First-principles data

compound & symmetry & case & lab value & functional & remark & heat of formation [eV atom⁻¹] \\
\hline
CrPS4 & C2/m & sheet, 1 layer & - & SevenNet-0 (machine-learned potential) & doubtful: it includes the strain energy of another functional's geometry & -0.46 \\
WHfO₄ & P4̄2₁m & - & - & DFT (LDA) & doubtful: it includes the strain energy of another functional's geometry & -2.95 \\
SrCaC₂H₄O₆Cl₂ & Cm & - & - & DFT-PBE & doubtful: it includes the strain energy of another functional's geometry & -1.67 \\
HfTiN₂ & P4/mmm & - & - & DFT (LDA) & - & -2.17 \\
brizziite (sodium antimonate) & - & - & - & DFT-PBEsol & - & -1.73 \\
Ti₅Ni₂PdSi₈ & Pm & - & - & DFT-PBEsol & - & -0.61 \\
AlCu & P4/mmm & - & AlCu (C2/m): formation enthalpy = -9.8 kcal/mol, or -0.212 eV/atom (298 K) & DFT-PBE & doubtful: it includes the strain energy of another functional's geometry & -0.15 \\
Sn₂GeSiO₈ & Pm & - & - & SevenNet-0 (machine-learned potential) & - & -1.83 \\
Sc₂In₂AlGaN₆ & Pm & - & - & MACE-MPA-0+D3(BJ) (machine-learned potential) & - & -0.88 \\
HfZrTi₂O₈ & P422 & - & - & DFT-PBEsol & - & -3.30 \\
GaAlAs₂ & Pmn2₁ & - & - & SCAN & doubtful: it includes the strain energy of another functional's geometry & -0.49 \\
H₈AsPF₂ & Cm & - & - & DFT (LDA) & doubtful: it includes the strain energy of another functional's geometry & -0.59 \\
NaSbSeTe & R3m & - & - & MACE-MPA-0 (machine-learned potential) & - & -0.56 \\
CeNi₂GaAs & I4mm & - & - & DFT-PBEsol & - & -0.71 \\
MgCd₂ZnSO₃ & Pm & - & - & MACE-MPA-0 (machine-learned potential) & - & -1.35 \\
Sn₂GeSSe₅ & Cm & - & - & DFT (LDA) & doubtful: it includes the strain energy of another functional's geometry & -0.29 \\